Calculated properties

tetragonal Sr2RaSeBr4 (I4/mcm, tetragonal) | DFT-r2SCAN | clamped-ion permittivity ε∞ computed with the r2SCAN functional: 3.93
rhombohedral Ag3AsSe3 (R3c, rhombohedral) | DFT-HSE06 | computed bandgap: 1.5 eV